Calculated properties

Task: estimate the GGA-PBEsol result for a sheet of BaPb2C2O6F2 [R-3m] (2 layers).
Answer: computed VBM–CBM gap 3.90 eV